Calculated properties

Within DFT-PBEsol, Ni at the fcc Rh Σ9 (114)[11̄0] symmetric tilt GB (1 solute atom per 1.23 nm²) (remark: the same calculation in r2SCAN missed its lab check) is found to have a lowest segregation energy, referenced to a substitutional site in bulk Rh (negative values favour segregation) of -0.26 eV.